DFT results

Compound, Symmetry, System, Functional, Remark, Separation of the closest pair of atoms [Å]
CoIrSi₂, "P2₁, monoclinic", -, PBE, -, 2.343
Sn₂GeSi, "Cm, monoclinic", -, PBEsol, -, 2.539
In₂Au₃Sb, "C2/m, monoclinic", -, PBEsol, -, 2.820
Pb₆S₅Se, "C2/m, monoclinic", -, PBEsol, -, 2.934
InScYN₃, "C2/m, monoclinic", -, PBEsol, -, 2.210
iridium ditelluride, "C2/m, monoclinic", -, PBEsol, -, 2.605
WMoC, P21/c, -, PBEsol, -, 2.087
Ni₃Pt, "C2/m, monoclinic", -, PBE, -, 2.528
RuNiSi4, P4/mmm, "(101) surface, 12.7 Å film", r²SCAN, "doubtful: the cells may differ in a second way, such as a distortion that only some of them made, so their differences needn't come from the stated change", 2.256
monoclinic cobalt monogermanide, -, -, PBEsol, -, 2.353
thortveitite-type manganese(II) pyrovanadate, -, -, r²SCAN, -, 1.715
Mo₃Nb₂, "C2/m, monoclinic", -, r²SCAN, -, 2.743
θ-Al2O3, C2/m, -, PBE, -, 1.768
AgO, P21/c, -, r²SCAN, -, 2.032
FeMoSi2, P21, -, PBEsol, -, 2.268
AlB3N3P, Cm, -, PBEsol, -, 1.395
hafnium titanate, "C2/m, monoclinic", -, PBEsol, -, 1.809
Ga₄Ru₃, "C2/m, monoclinic", -, PBEsol, -, 2.492
MgGeO3, C2/m, "(001) surface, 17.8 Å film", PBE, doubtful, 1.789
Ta₃GeSi₅, "C2, monoclinic", -, PBE, -, 2.550
Ge₂NPO, "Cc, monoclinic", -, PBEsol, -, 1.790
In₅AlAs₆, "Cm, monoclinic", -, PBEsol, -, 2.479
Al₄Li₉, "C2/m, monoclinic", -, PBEsol, -, 2.681
SnGeO4, P21/c, -, PBE, -, 1.887
Ni₂GeSi, "P2₁/m, monoclinic", -, PBE, -, 2.288
Al₇Co, "P2/m, monoclinic", -, PBEsol, -, 2.561
SiGeO₄, "P2₁, monoclinic", -, PBE, -, 1.624
NaO₃Cl, "P2₁/m, monoclinic", -, PBEsol, -, 1.489
NbO2, C2/m, -, PBEsol, -, 1.786
distorted 1T-niobium(IV) telluride, -, -, PBE, -, 2.680
Sb4Te3Se3, Cm, -, LDA, -, 2.763
LiAg2, P2/m, -, LDA, -, 2.643